Formula & Space group & System & Theory & Remark & Result & observed \\
\hline
rutile SnO$_{2}$ & - & (100) surface, 4.8 Å thick film & PBE & - & electron affinity 6.2 eV & SnO2 (P42/mnm): electron affinity 4.8 eV \\
TaMoS$_{4}$ & P-6m2 & substitutional Cr impurity at the Mo site, (0001)-oriented, in-plane biaxial strain of +1%, 1 of 4 sites doped & PBE & doubtful & density of states within about 0.4 eV of the Fermi level 0.346 states/eV per atom & - \\